Simulation summary

## the second transition state in the aqueous cleavage of the Zn-O bond of Zn(OH)(H2O)2-OSn(OH)3 (a cluster model of an oxide of In, Ga, Zn or Sn, such as IGZO or ITO) by H3PO4, 3 further explicit waters, etchant at 1 mol/L, a path on which the metal first binds the new group; at this point: Zn-O breaks
ωB97M-V/SMD//B3LYP-D4 results
IAO charge on the central Zn atom: 1.58 e
net atomic charge of the leaving O from IAO population analysis: -0.94 e